Computed values

aqueous-phase Si–N bond cleavage by H2O in the silicon nitride model cluster SiF₃-NHSiH₃, 3 further explicit waters, in pure water, associative path; DLPNO-CCSD(T)/CBS//B3LYP-D4 plus ωB97M-V/SMD solvation (remark: this method missed its lab check; in ωB97M-V/SMD it lies below a neighboring minimum, so is no barrier from that side); TS2 free energy referenced to the free reactants (H-transfer step, T = 25 °C): 18.5 kJ mol⁻¹
wet-etch step in which aqueous H₃O⁺ hydrolyzes the Si-C bond of a Si(OH)₂F-CH₂SiH₃ cluster representing SiC or SiCO, 3 further explicit waters, etchant at 1 mol/L, direct path with no adduct; DLPNO-CCSD(T)/CBS//B3LYP-D4 plus ωB97M-V/SMD solvation (remark: this method missed its lab check; no saddle was found, so a constrained structure stands in for it; probably too high, as the hydronium must stay beside the bond); Gibbs energy of the second transition state relative to the separated reactants (Si-O forms, Si-C breaks and H transfer, 25 °C): 174.7 kJ/mol
aqueous cleavage of the Ge-F bond of [GeF5-F]²⁻ by water (helped by HF), 3 further explicit waters, etchant at 1 mol/L, dissociative path; r2SCAN-D4/SMD//B3LYP-D4 (remark: this method missed its lab check; no saddle was found, so a constrained structure stands in for it; continuum solvation is poor at so high a charge); G(TS2) − ΣG(isolated reactants) for the Ge–O bond-forming step at 25 °C: 76.0 kJ mol⁻¹
acid hydrolysis of the Si–N bond in the SiCN cluster model Si(CH₃)(NH₂)₂-NHSiH₃ by aqueous H₃O⁺, 3 further explicit waters, etchant at 1 mol/L, associative path; PBE0-D3(BJ)/SMD//B3LYP-D4 (remark: this method missed its lab check; in ωB97M-V/SMD it lies below a neighboring minimum, so is no barrier from that side); TS2 free energy referenced to the free reactants (H-transfer step, T = 25 °C): -13.8 kJ mol⁻¹
aqueous Si–Si hydrolysis of the silicon model cluster SiH₂F–SiH₃, 3 further explicit waters, in pure water, associative path; ωB97M-V/SMD//B3LYP-D4 (remark: this method missed its lab check; the vibrations don't confirm a saddle); relative Gibbs energy of TS2 (Si-Si cleavage, 25 °C, separated reactants = 0): 91.8 kJ mol⁻¹
reaction SiH₂(OH)-SiH(SiH₃)₂ + F⁻ (Si-Si cleavage, aqueous, Si cluster model), 3 further explicit waters, etchant at 1 mol/L, associative path; ωB97M-V/SMD//B3LYP-D4 (remark: this method missed its lab check; in ωB97M-V/SMD it lies below a neighboring minimum, so is no barrier from that side); relative Gibbs energy of TS2 (Si-Si cleavage, 25 °C, separated reactants = 0): 27.6 kJ mol⁻¹
aqueous cleavage of the Si-N bond of Si(NH2)2(OH)-NHSiH3 (a cluster model of silicon nitride) by H2O2 (keeping its O-O bond), 3 further explicit waters, etchant at 1 mol/L, associative path; ωB97M-V/SMD//B3LYP-D4 (remark: this method missed its lab check; in ωB97M-V/SMD it lies below a neighboring minimum, so is no barrier from that side); TS2 free energy referenced to the free reactants (H-transfer step, T = 25 °C): 25.3 kJ mol⁻¹
H₂SO₄-aided reaction of Si(NH₂)₃-NH₂ (SiN cluster model) with liquid water to break the Si-N bond, 3 further explicit waters, etchant at 1 mol/L, its parts already together, associative path; LC-ωPBE-D3(BJ)/SMD//B3LYP-D4 (remark: this method missed its lab check; in ωB97M-V/SMD it lies below a neighboring minimum, so is no barrier from that side); TS2 free energy referenced to the free reactants (H-transfer step, T = 25 °C): -81.0 kJ mol⁻¹
aqueous cleavage of the Si-Si bond of Si(OH)-Si at a corner of a ten-atom cage cut from silicon and capped with H, as on a (111) face (a cluster model of silicon) by F⁻, 3 further explicit waters, etchant at 1 mol/L, associative path; ωB97M-V/C-PCM//B3LYP-D4 (remark: this method missed its lab check; no saddle was found, so a constrained structure stands in for it); relative Gibbs energy of TS2 (Si-Si cleavage, 25 °C, separated reactants = 0): 46.1 kJ mol⁻¹
acid hydrolysis of the Si–O bond in the SiO₂ cluster model Si(OH)₂F-OSiH₃ by aqueous H₃O⁺, 1 further explicit water, etchant at 1 mol/L, associative path; ωB97M-V/C-PCM//B3LYP-D4 (remark: this method missed its lab check; a structure keeps a stray imaginary mode; with so few waters the separated reactants lie too high, so the etchant seems too reactive); ΔG‡ of the second TS (Si–O scission with H transfer, 25 °C) measured from the separated reactants: 78.1 kJ mol⁻¹
HF-assisted Si-O hydrolysis step in aqueous etching of SiO₂ (modeled by the Si(OH)₃-OSiH₃ cluster), 3 further explicit waters, etchant at 1 mol/L, associative path; ωB97M-V/C-PCM//B3LYP-D4 (remark: this method missed its lab check; in ωB97M-V/SMD it lies below a neighboring minimum, so is no barrier from that side); TS2 free energy referenced to the free reactants (H-transfer step, T = 25 °C): 82.1 kJ mol⁻¹; free energy of the H-transfer transition state TS3 relative to the isolated reactants at 25 °C: 89.0 kJ mol⁻¹; Gibbs free energy change at 25 °C on going from the separated reactants to transition state 4 (breaking of the Si-O bond): 78.2 kJ mol⁻¹
wet chemical oxidation of the In-P bond in InP (cluster model InCl₂(H₂O)-PH₂) by aqueous Br₂, 3 further explicit waters, etchant at 1 mol/L, multistep oxidation; r2SCAN-D4/SMD//B3LYP-D4 (remark: this method missed its lab check; the vibrations don't confirm a saddle; includes the metal's uptake of water; the metal may hold too few waters); Gibbs free energy of TS2 (In–P bond cleavage) relative to the separated reactants at 25 °C: -143.9 kJ mol⁻¹
aqueous cleavage of the Si-N bond of Si(OH)3-N(SiH3)2 (a cluster model of silicon nitride) by HO2⁻ (keeping its O-O bond), 3 further explicit waters, etchant at 1 mol/L, associative path; ωB97M-V/C-PCM//B3LYP-D4 (remark: this method missed its lab check; in ωB97M-V/SMD it lies below a neighboring minimum, so is no barrier from that side); TS2 free energy referenced to the free reactants (H-transfer step, T = 25 °C): 42.9 kJ mol⁻¹; G_rel of the 3rd TS (Si-N bond-breaking step, T = 25 °C, zero at isolated reactants): 45.0 kJ mol⁻¹
aqueous cleavage of the Si-O bond of Si(CH2SiH3)(OH)2-OSiH3 (a cluster model of a low-k film or a silane's monolayer) by HF, 3 further explicit waters, etchant at 1 mol/L, associative path; ωB97M-V/SMD//B3LYP-D4 (remark: this method missed its lab check; in ωB97M-V/SMD it lies below a neighboring minimum, so is no barrier from that side); TS2 free energy referenced to the free reactants (H-transfer step, T = 25 °C): 50.1 kJ mol⁻¹; G_rel of the 3rd TS (Si-O bond-breaking step, T = 25 °C, zero at isolated reactants): 40.5 kJ mol⁻¹
the aqueous cleavage of the Si-N bond of Si(NH2)3-NHSiH3 (a cluster model of silicon nitride) by HF2⁻, 3 further explicit waters, etchant at 1 mol/L, associative path; ωB97M-V/SMD//B3LYP-D4 (remark: this method missed its lab check; in ωB97M-V/SMD it lies below a neighboring minimum, so is no barrier from that side); TS2 free energy referenced to the free reactants (H-transfer step, T = 25 °C): 28.8 kJ mol⁻¹
the aqueous cleavage of the Si-O bond of Si(OH)F2-OH by H3PO4, 3 further explicit waters, etchant at 1 mol/L, associative path; LC-ωPBE-D3(BJ)/SMD//B3LYP-D4 (remark: this method missed its lab check; in ωB97M-V/SMD it lies below a neighboring minimum, so is no barrier from that side); TS2 free energy referenced to the free reactants (H-transfer step, T = 25 °C): 16.5 kJ mol⁻¹
aqueous cleavage of the Si-N bond of Si(NH2)2(OH)-NHSiH3 (a cluster model of silicon nitride) by water (helped by acetic acid), 3 further explicit waters, etchant at 1 mol/L, associative path; ωB97M-V/C-PCM//B3LYP-D4 (remark: this method missed its lab check; in ωB97M-V/SMD it lies below a neighboring minimum, so is no barrier from that side); TS2 free energy referenced to the free reactants (H-transfer step, T = 25 °C): 20.8 kJ mol⁻¹; relative Gibbs energy of TS5 (H transfer, 25 °C, separated reactants = 0): -6.6 kJ mol⁻¹
aqueous Si–Si hydrolysis of the silicon model cluster Si(SiH₃)₃–SiH₃, 3 further explicit waters, in pure water, direct path with no adduct; LC-ωPBE-D3(BJ)/SMD//B3LYP-D4 (remark: this method missed its lab check; in ωB97M-V/SMD it lies below a neighboring minimum, so is no barrier from that side); free energy of the second transition state (2 hydrogen transfers) with respect to the isolated reactants at 25 °C: 148.7 kJ mol⁻¹
aqueous reaction of HF₂⁻ with [B(OH)F₂-OSiH₃]⁻ (a cluster representing borosilicate glass) that breaks the B–O bond, 3 further explicit waters, etchant at 1 mol/L, dissociative path; PBE0-D3(BJ)/SMD//B3LYP-D4 (remark: this method missed its lab check; no saddle was found, so a constrained structure stands in for it; continuum solvation is poor at so high a charge); G(TS2) − ΣG(isolated reactants) for the B–F bond-forming step at 25 °C: 84.7 kJ mol⁻¹
Ge–H bond cleavage in the germanium cluster model GeH(GeH₃)₂-H by OH⁻ in aqueous solution, 2 further explicit waters, etchant at 1 mol/L, associative path; ωB97M-V/SMD//B3LYP-D4 (remark: this method missed its lab check; no saddle was found, so a constrained structure stands in for it); Gibbs free energy of TS2 (Ge–H bond cleavage) relative to the separated reactants at 25 °C: 111.4 kJ mol⁻¹
the aqueous cleavage of the Si-Ge bond of SiH2(OH)-Ge(SiH3)3 (a cluster model of SiGe) by HF2⁻, 3 further explicit waters, etchant at 1 mol/L, associative path; PBE0-D3(BJ)/SMD//B3LYP-D4 (remark: this method missed its lab check; in ωB97M-V/SMD it lies below a neighboring minimum, so is no barrier from that side; the vibrations don't confirm a saddle); Gibbs free energy of TS2 (Si–Ge bond cleavage) relative to the separated reactants at 25 °C: 30.5 kJ mol⁻¹
the aqueous oxidation of the Ge-Si bond of Ge(GeH3)2(OH)-SiH3 (a cluster model of SiGe) by HO2⁻, 3 further explicit waters, etchant at 1 mol/L, multistep oxidation; r2SCAN-D4/SMD//B3LYP-D4 (remark: this method missed its lab check; no saddle was found, so a constrained structure stands in for it); Gibbs free energy of TS2 (Ge–Si bond cleavage) relative to the separated reactants at 25 °C: 17.2 kJ mol⁻¹
OH⁻-mediated Si–N bond breaking in the Si(NH₂)₃-NHSi(NH₂)₃ cluster model of silicon nitride in water, 3 further explicit waters, etchant at 1 mol/L, associative path; ωB97M-V/C-PCM//B3LYP-D4 (remark: this method missed its lab check; in ωB97M-V/SMD it lies below a neighboring minimum, so is no barrier from that side); TS2 free energy referenced to the free reactants (H-transfer step, T = 25 °C): 54.5 kJ mol⁻¹
aqueous cleavage of the Ge-O bond of Ge(OH)3-OH by H2O2 (keeping its O-O bond), 3 further explicit waters, etchant at 1 mol/L, associative path; ωB97M-V/SMD//B3LYP-D4 (remark: this method missed its lab check; in ωB97M-V/SMD it lies below a neighboring minimum, so is no barrier from that side); TS2 free energy referenced to the free reactants (H-transfer step, T = 25 °C): 48.8 kJ mol⁻¹
the aqueous cleavage of the Mo-O bond of MoO2(OH)-OMoO2OH (a cluster model of MoO3) by Cl⁻, 3 further explicit waters, etchant at 1 mol/L, a path on which the metal first binds the new group; PBE0-D3(BJ)/SMD//B3LYP-D4 (remark: this method missed its lab check; the vibrations don't confirm a saddle; includes the metal's uptake of water; the metal may hold too few waters; forms with a further bridge, which can be much lower, were left out); Gibbs free energy of TS2 (Mo–O bond cleavage) relative to the separated reactants at 25 °C: 5.2 kJ mol⁻¹
aqueous-phase Ge–O bond-breaking reaction between HF and Ge(OH)₃-OH, 3 further explicit waters, etchant at 1 mol/L, associative path; ωB97M-V/SMD//B3LYP-D4 (remark: this method missed its lab check; in ωB97M-V/SMD it lies below a neighboring minimum, so is no barrier from that side); TS2 free energy referenced to the free reactants (H-transfer step, T = 25 °C): 12.5 kJ mol⁻¹
aqueous Si-Ge scission with OH⁻ as the etching species (SiH(OH)₂-GeH₃ cluster for SiGe), 3 further explicit waters, etchant at 1 mol/L, associative path; r2SCAN-D4/SMD//B3LYP-D4 (remark: this method missed its lab check; in ωB97M-V/SMD it lies below a neighboring minimum, so is no barrier from that side); Gibbs free energy of TS2 (Si–Ge bond cleavage) relative to the separated reactants at 25 °C: 4.5 kJ mol⁻¹
aqueous Mo-O scission with H₂PO₄⁻ as the etching species (MoO₂(OH)-OMoO₂OH cluster for MoO₃), 3 further explicit waters, etchant at 1 mol/L, a path on which the metal first binds the new group; r2SCAN-D4/SMD//B3LYP-D4 (remark: this method missed its lab check; the vibrations don't confirm a saddle; includes the metal's uptake of water; the metal may hold too few waters; forms with a further bridge, which can be much lower, were left out); Gibbs free energy of TS2 (Mo–O bond cleavage) relative to the separated reactants at 25 °C: -25.2 kJ mol⁻¹
the aqueous cleavage of the Si-O bond of Si(OH)2F-OSi(OH)3 (a cluster model of SiO2) by HF with HCl, 3 further explicit waters, etchant at 1 mol/L, its parts already together, associative path; ωB97M-V/SMD//B3LYP-D4 (remark: this method missed its lab check; in ωB97M-V/SMD it lies below a neighboring minimum, so is no barrier from that side); TS2 free energy referenced to the free reactants (H-transfer step, T = 25 °C): 20.1 kJ mol⁻¹
the aqueous cleavage of the Si-As bond of Si(OH)3-AsH2 (a cluster model of arsenic-doped silicon) by OH⁻, 3 further explicit waters, etchant at 1 mol/L, associative path; r2SCAN-D4/SMD//B3LYP-D4 (remark: this method missed its lab check; in ωB97M-V/SMD it lies below a neighboring minimum, so is no barrier from that side); Gibbs free energy of TS2 (Si–As bond cleavage) relative to the separated reactants at 25 °C: 1.5 kJ mol⁻¹
splitting of the Si–O linkage of Si(NHSiH₃)₂(OH)-OSiH₃ (a molecular model of silicon oxynitride) by a molecule of HF in aqueous media, 3 further explicit waters, etchant at 1 mol/L, associative path; PBE0-D3(BJ)/SMD//B3LYP-D4 (remark: this method missed its lab check; in ωB97M-V/SMD it lies below a neighboring minimum, so is no barrier from that side); TS2 free energy referenced to the free reactants (H-transfer step, T = 25 °C): 42.5 kJ mol⁻¹
the aqueous cleavage of the Y-O bond of Y(OH)F(H2O)-OY(OH)2(H2O) (a cluster model of Y2O3) by HF with H3O⁺, 3 further explicit waters, etchant at 1 mol/L, its parts already together, a path on which the metal first binds the new group; r2SCAN-D4/SMD//B3LYP-D4 (remark: this method missed its lab check; in ωB97M-V/SMD it lies below a neighboring minimum, so is no barrier from that side; includes the metal's uptake of water; the metal may hold too few waters; forms with a further bridge, which can be much lower, were left out); Gibbs free energy of TS2 (Y–O bond cleavage) relative to the separated reactants at 25 °C: -178.8 kJ mol⁻¹